DFT results

compound; method; remark; standard deviation across sites of the minimum activation energy for a single hop of H from a metal to a hydroxyl, in the -1 charge state [eV]
interstitial H in amorphous Ga-Zn oxide (Ga:Zn = 1:5); DD-PBE0; "a learned potential made the glass; not checked against measurements; a larger cell would probably lower r2SCAN's barrier at most sites"; 0.25